| formula | case | method | remark | result |
|---|---|---|---|---|
| clean Si(001)-2×1 | band of the bend of SiH bonded to three Si (2 modes per cell) at the reacting site after the step GeH4(g) → GeH3* + H* (at the two atoms of one dimer (bare Si and bare Si)), 2.4 nm² cell | DFT-PBEsol | the product may have lower forms | harmonic wavenumber (intensity-weighted mean) 581 cm-1 |
| hydroxylated (101) face of α-cristobalite SiO2 with 4.9 OH nm⁻² present as single silanols | band of the O-H stretch of weakly hydrogen-bonded OH bonded to Si (2 modes per cell) at the reacting site before the step Mo(CO)6 → Mo(CO)5* + CO, 1.6 nm² surface cell | r2SCAN+rVV10 | such values missed their lab check in r2SCAN+rVV10 | harmonic wavenumber (intensity-weighted mean) 3697 cm-1; harmonic wavenumber with D in place of H 2693 cm-1 |
| 4H-SiC | titanium–oxygen defect pair (Ti_Si–O_i), 4H polytype, charge 0, Cs symmetry, local vibrational mode: the 2nd highest of 2, in a phonon gap | RPBE at r2SCAN's lattice | its lab check passed, but had no case like this; the structure may be metastable in r2SCAN | harmonic wavenumber 667 cm-1 |
| Ge(100)-(2×1), with one H on each dimer atom | band of the rock of CH3 bonded to N (mixed with the rock of CH3 bonded to C; the lower in wavenumber of 2 such; 4 modes per cell) at the reacting site after the step Ge-H* + Hf(NEtMe)4 → Ge-Hf(NEtMe)3* + HNEtMe, 1.3 nm² cell | rev-vdW-DF2 | the product may have lower forms | harmonic wavenumber (intensity-weighted mean) 1075 cm-1 |